Task: estimate the PET-OMat-S (machine-learned potential) result for YNiGa3 (space group Cmmm) (remark: without LO-TO splitting).
Answer: highest optical phonon frequency at Γ 258 1/cm

Q: What does WC give for LaGa6 (space group Pm-3m) (remark: without LO-TO splitting)?
A: The highest optical phonon frequency at Γ is 399 1/cm.

Q: What does MACE-MPA-0 (machine-learned potential) give for MnRuPtPd (space group Pmmm) (remark: not the ground state; without LO-TO splitting)?
A: The highest optical phonon frequency at Γ is 193 1/cm.

Task: estimate the MACE-MPA-0 (machine-learned potential) result for SrCoSO (space group Cmcm) (remark: not the ground state; without LO-TO splitting).
Answer: highest optical phonon frequency at Γ 308 1/cm

Q: What does DFT (PBE) give for WO3 (space group Pm-3m) (-1% biaxial strain in the (110) plane) (remark: without LO-TO splitting)?
A: The highest optical phonon frequency at Γ is 602 1/cm.

Task: estimate the EAM (force field) result for AgCu2Al (space group R3m) (remark: without LO-TO splitting).
Answer: highest optical phonon frequency at Γ 254 1/cm

Task: estimate the PW91 result for TaRu (space group P4/mmm) (remark: without LO-TO splitting).
Answer: highest optical phonon frequency at Γ 144 1/cm

Task: estimate the PBE+D3 result for PbSnO2 (space group P4mm) (ε = +2% along [001], all other strain components zero) (remark: without LO-TO splitting).
Answer: highest optical phonon frequency at Γ 428 1/cm

Q: What does MACE-MPA-0 (machine-learned potential) give for C15 YIr2 ((001) plane strained biaxially by -1%) (remark: without LO-TO splitting)?
A: The highest optical phonon frequency at Γ is 225 1/cm.

Task: estimate the rigid-ion Morse (force field) result for ilmenite-type MgSnO3 (space group R-3) (remark: without LO-TO splitting).
Answer: highest optical phonon frequency at Γ 751 1/cm

Q: What does PET-OMAD-S (machine-learned potential) give for Li2SnMoO6 (space group R3) (remark: without LO-TO splitting)?
A: The highest optical phonon frequency at Γ is 823 1/cm.

Task: estimate the DFT (PBEsol) result for rock-salt hafnium nitride (space group Fm-3m) (remark: without LO-TO splitting).
Answer: highest optical phonon frequency at Γ 512 1/cm

Q: What does PET-OMAD-S (machine-learned potential) give for rock-salt scandium arsenide (remark: without LO-TO splitting)?
A: The highest optical phonon frequency at Γ is 235 1/cm.

Q: What does DFT (PBEsol) give for ordered InGa0.5Al0.5S3 (space group P-6m2) (remark: without LO-TO splitting)?
A: The highest optical phonon frequency at Γ is 443 1/cm.

Task: estimate the r2SCAN+D3(BJ)-ATM result for CdCl2 (space group R-3m) (remark: without LO-TO splitting).
Answer: highest optical phonon frequency at Γ 230 1/cm

Task: estimate the RPBE result for HfMoN2 (space group P-3m1) (remark: without LO-TO splitting).
Answer: highest optical phonon frequency at Γ 515 1/cm